{"compound": "bare a-HfO2 modified by 2:1 F-for-O replacement (7.5/nm²)", "system": "recoil ejection of HfF from the surface, HfF pushed outward along the surface normal as a whole, 1 Hf-O and 5 Hf-F bonds to the substrate, Hf 2.21 Å under the highest atom, 1.19 nm² surface cell, 0 K", "method": "RPBE on r2SCAN geometries", "remark": "not checked against measurements; a learned potential made the glass", "rigid separation energy of neutral HfF from the surface (no atoms relaxed) [eV]": 19.02}
{"compound": "β-Si3N4(0001) with 6.0 NH2 and 6.0 NH per nm²", "system": "recoil ejection of N from the surface, kick along the outward normal to the N atom, which has 3 N-Si bonds to the surface and lies 2.10 Å below the highest atom, 1.50 nm² cell at 0 K", "method": "PBEsol on r2SCAN geometries", "remark": "not checked against measurements", "E_removal (neutral N to infinite separation, unrelaxed) [eV]": 11.77}